Crystal; Symmetry; System; Functional; Result
cadmium chloride (CdCl2); -; sheet, two layers, parallel, Cl over Cl; rev-vdW-DF2; bilayer binding energy 0.113 J/m2
lanthanum scandium tantalum oxide (LaScTa2O8); Cm; -; r²SCAN+D3(BJ)-ATM; directionally averaged hole effective mass (harmonic mean) 4.199 m0